Compound, Space group, Functional, Result
Tl2ScInO6, R3, r2SCAN meta-GGA, hole effective mass in the ab plane 2.8 mₑ; hole effective mass along the c axis 6.4 mₑ
tetragonal La2MgIr3Ge4, P-4m2, r2SCAN meta-GGA, energy width ΔE of the hyperbolic window 0.00 eV; interband ε2 averaged over 800–2500 nm 37
tetragonal Ba4Ag2N, I4/mmm, r2SCAN meta-GGA, reflectivity at 450 nm 37 %; reflectivity at 550 nm 27 %; reflectivity at 633 nm 35 %; reflectivity at 650 nm 35 %
monoclinic Cs2Mg3F8, C2/m, r2SCAN meta-GGA, conduction-band effective mass 0.56 mₑ
tetragonal ordered Mg2In0.5Ga2.5, P4/mmm, r2SCAN meta-GGA, absorption cross section per unit volume of a small sphere in water from 400 to 700 nm 5.9 μm²/μm³; absorption cross section per unit volume of a small sphere in water from 700 to 1350 nm 1.3 μm²/μm³
Li2CeCl6, P-31c, r2SCAN+rVV10 shifted to the HSE06 gap, "E_onset (direct absorption, α = 1/μm) 3.40 eV; calculated optical absorption onset relative to Eg 0.18 eV; E_onset (direct absorption, α = 10/μm) 3.46 eV; α_direct at λ = 589 nm 0.00 per μm; η_max of an ideal 0.5 μm thick solar cell (direct transitions only) 1.8 %"
tetragonal SrPd2AsP, I4/mmm, r2SCAN meta-GGA, Re(ε) at 633 nm -2.1; absorptive part ε2 of the complex permittivity for 633 nm light 11
Tl3InCl6, P42/m, r2SCAN+rVV10, formation enthalpy -1.36 eV/atom